Simulation summary

BEEF-vdW predicts that a (001) slab of Pt4Cu5Al (space group P-1) (11.5 Å thin film) has a D(E) averaged from about 0.2 eV below to about 0.2 eV above EF of 0.371 states/eV per atom.
DFT (PBEsol) gives a (010) slab of Sr2IrGe (space group Amm2) (11.8 Å thin film) an electron work function of 3.0 eV.
r²SCAN+D3(BJ)-ATM predicts that a (001) slab of CuZrF6 (space group C2/m) (4.1 Å thin film) has an electron affinity χ of 7.4 eV.
DFT (PBEsol) gives Sc4CSe3 (space group Cmmm) a θD from the mean sound velocity of 464.7 K.
hybrid DFT (HSE06) gives a (10-10) slab of Fe2PtNi (space group R-3m) (6.0 Å thin film) a D(E) averaged from about 0.2 eV below to about 0.2 eV above EF of 0.291 states/eV per atom, a spin polarization near the Fermi level of -16.43 % and a maximum spin magnetic moment on a single atom of 3.451 Bohr magnetons.
hybrid DFT (HSE06) predicts that SrPdPO5 (space group C2/c) (remark: doubtful: a missing or small moment may come from starting with too little spin, or none) has a D(E) averaged from about 0.4 eV below to about 0.4 eV above EF of 0.079 states/eV per atom.
DFT (r2SCAN) predicts that a neutral B interstitial (B_i) in ZrN (space group I4/mmm) (biaxially strained by +1.6% in the (001) plane, cell of 32 atoms) has a D(E) averaged from about 0.4 eV below to about 0.4 eV above EF of 0.283 states/eV per atom.
HSE12 gives a (0001) slab of Mg2Ga (space group P63/mmc) (21.6 Å thin film) an electron work function of 3.8 eV.